First-principles data

When silicon(IV) oxide (space group P2₁/c) ((001)-plane biaxial strain: -2.4%, cell clamped out of plane) is calculated with DFT (PBEsol), the lowest optical phonon at the zone centre (negative if imaginary) is 24.29 cm⁻¹, the mean electronic relative permittivity is 2.321 and the long-wavelength refractive index (mean over directions) is 1.524. When unstrained SiO2 (amorphous) is measured, the electronic permittivity is 2.13 (293 K, square of refractive index). When unstrained SiO2 (quartz, P3121) is measured, the refractive index is 1.54 (natural). When ordered Mg₀.₅Zn₀.₂₅Cd₀.₂₅Se (space group Cm) is calculated with r2SCAN meta-GGA, the lowest optical phonon at the zone centre (negative if imaginary) is 45.09 cm⁻¹, the mean electronic relative permittivity is 5.203 and the long-wavelength refractive index (mean over directions) is 2.281. We ran HSE06 hybrid DFT on AuBiTe2 (space group R-3m) and found that its lowest optical phonon at the zone centre (negative if imaginary) is 38.77 cm⁻¹. When PbTiF6 (space group Fm-3m) is calculated with DFT-LDA, the lowest optical phonon at the zone centre (negative if imaginary) is -32.83 cm⁻¹. When FeNi₂Te₄ (space group C2/m) (external pressure of 10 GPa) is calculated with DFT (PBEsol), the lowest optical phonon at the zone centre (negative if imaginary) is 57.60 cm⁻¹. We ran HSE06 hybrid DFT on ZnZr3 (space group P-6m2) and found that its lowest optical phonon at the zone centre (negative if imaginary) is 51.01 cm⁻¹. When CSiSn (space group P-3m1) is calculated with HSE06 hybrid DFT, the lowest optical phonon at the zone centre (negative if imaginary) is 78.42 cm⁻¹. When SeZr₂ (space group P6₃/mmc) ((11-20)-plane biaxial strain: +1%) is calculated with r2SCAN meta-GGA, the lowest optical phonon at the zone centre (negative if imaginary) is 81.02 cm⁻¹. When Ti2PdSb3 (space group P-4m2) is calculated with DFT (PBEsol), the lowest optical phonon at the zone centre (negative if imaginary) is 59.53 cm⁻¹. When RuSnTiZn (space group I-4m2) is calculated with DFT (PBEsol), the lowest optical phonon at the zone centre (negative if imaginary) is 128.4 cm⁻¹. We ran DFT-LDA on CaSF (space group C2/m) and found that its lowest optical phonon at the zone centre (negative if imaginary) is 79.92 cm⁻¹. When hafnium monosulfide (space group I4₁md) ((001)-plane biaxial strain: -3%) is calculated with AM05, the lowest optical phonon at the zone centre (negative if imaginary) is 130.5 cm⁻¹. We ran PET-OMat-S (machine-learned potential) on Cd₂GeLaSn (space group I4mm) and found that its lowest optical phonon at the zone centre (negative if imaginary) is 60.28 cm⁻¹. We ran HSE06 hybrid DFT on Au₂Cu₂SbSn (space group I4mm) and found that its lowest optical phonon at the zone centre (negative if imaginary) is 35.21 cm⁻¹. We ran HSE06 hybrid DFT on AlNi₂Pt (space group I-4m2) and found that its lowest optical phonon at the zone centre (negative if imaginary) is -140.5 cm⁻¹. When Cu₃S₂SbTe₂ (space group Cmm2) is calculated with PET-OMat-S (machine-learned potential), the lowest optical phonon at the zone centre (negative if imaginary) is -27.69 cm⁻¹. When gallium mononitride ((10-10)-plane biaxial strain: +1%) is calculated with DFT (PBEsol), the lowest optical phonon at the zone centre (negative if imaginary) is 135.8 cm⁻¹, the mean electronic relative permittivity is 5.952 and the long-wavelength refractive index (mean over directions) is 2.440. In the lab, unstrained GaN (P63mc) shows a refractive index of 2.6 (at 400 nm). In the lab, unstrained GaN (wurtzite, P63mc) shows an electronic permittivity of 5.35 (high-frequency). When TlV₂ (space group I4/mmm) (constrained to the Nb₂Tl lattice) is calculated with DFT (PBEsol), the lowest optical phonon at the zone centre (negative if imaginary) is 91.08 cm⁻¹. When LiZn2ScSe4 (space group I-42m) (at 0.5 GPa) is calculated with HSE06 hybrid DFT, the lowest optical phonon at the zone centre (negative if imaginary) is 70.43 cm⁻¹. When Cd2SrWO6 (space group C2/m) is calculated with Hartree-Fock, the lowest optical phonon at the zone centre (negative if imaginary) is 10.67 cm⁻¹. We ran SevenNet-l3i5 (machine-learned potential) on O₈P₂SrZr (space group C2/m) and found that its lowest optical phonon at the zone centre (negative if imaginary) is -29.72 cm⁻¹. We ran PET-OMAD-S (machine-learned potential) on NbRu₂Ti (space group P4/mmm) and found that its lowest optical phonon at the zone centre (negative if imaginary) is 125.1 cm⁻¹. We ran r2SCAN meta-GGA on Li₂S₃Si (space group Cmc2₁) (external pressure of 2 GPa) and found that its lowest optical phonon at the zone centre (negative if imaginary) is 91.54 cm⁻¹, its mean electronic relative permittivity is 4.156 and its long-wavelength refractive index (mean over directions) is 2.038. When NaLiSO4 (space group I-4) is calculated with HSE06 hybrid DFT, the lowest optical phonon at the zone centre (negative if imaginary) is 112.8 cm⁻¹. When CuHf₄N₂S (space group P-6m2) is calculated with DFT (PBEsol), the lowest optical phonon at the zone centre (negative if imaginary) is 60.60 cm⁻¹. We ran PET-MAD-S 1.6 (machine-learned potential) on CdLa₃O (space group Pm-3m) (+2% strain along the [110] axis, no transverse cell relaxation) and found that its lowest optical phonon at the zone centre (negative if imaginary) is 58.44 cm⁻¹. When AsCu₂PPt₂S₄ (space group Cm) is calculated with MACE-MPA-0 (machine-learned potential), the lowest optical phonon at the zone centre (negative if imaginary) is 76.86 cm⁻¹. When In₅S₃Sb₃ (space group Pmm2) is calculated with r2SCAN meta-GGA, the lowest optical phonon at the zone centre (negative if imaginary) is 28.43 cm⁻¹. When Au₂Pd₂SbSn (space group R3m) is calculated with PET-OMAD-S (machine-learned potential), the lowest optical phonon at the zone centre (negative if imaginary) is 58.88 cm⁻¹. We ran HSE06 hybrid DFT on InTe (space group Fm-3m) (+1.2% biaxial strain in the (111) plane) (remark: doubtful: the k-mesh, or the interpolation on it, may be too coarse) and found that its lowest optical phonon at the zone centre (negative if imaginary) is 74.93 cm⁻¹. When K₂SSbScTe₃ (space group Pm) (-2.4% uniaxial deformation along [001]) is calculated with DFT (PBEsol), the lowest optical phonon at the zone centre (negative if imaginary) is 44.79 cm⁻¹, the mean electronic relative permittivity is 9.811 and the long-wavelength refractive index (mean over directions) is 3.132. When Cr₄NbTi (space group F-43m) is calculated with HSE06 hybrid DFT, the lowest optical phonon at the zone centre (negative if imaginary) is 217.2 cm⁻¹.